First-principles data

surface reaction CCCHCHCC_ads → CHCHCC_ads + C2_ads over Mo(111) / harmonic transition-state theory on rev-vdW-DF2 (remark: this method missed its lab check on barriers) / log10 of the forward rate coefficient in s⁻¹ at 200 °C: 0.2 / log10 of the forward rate coefficient in s⁻¹ at 300 °C: 2.4 / log10 of the forward rate coefficient in s⁻¹ at 400 °C: 4.1 / 300 °C reverse rate constant per site at unit coverages, log10(k/s⁻¹): 1.5
wurtzite AlN [No. 186], Mg atom occupying an Al lattice site (Mg_{Al}), charge 0, spin 1/2, about C3v symmetry, nucleus: N with 3 Al at 1.84 to 1.88 Å and 1 Mg at 1.99 Å, 3.33 Å from the atom with the most spin, mean of 3 alike / r2SCAN on HSE06 geometries (remark: the sign means little, as η is near 1) / e²Qq/h (¹⁴N): -0.56 MHz
Ge(100)-2×1:H, with a single H on every dimer atom, SiH2Cl2 adsorbed, cell footprint 1.28 nm² / rev-vdW-DF2//r2SCAN+rVV10 (remark: not checked against measurements) / molecular E_ads, negative for exothermic adsorption: -0.25 eV
the gas-phase dissociative electron attachment e⁻ + NiCl(OH) → Ni(OH) + Cl⁻ / CCSD(T)//ωB97X-D3(BJ) (remark: not checked against measurements; spin-contaminated) / thermochemical onset at 0 K: 0.76 eV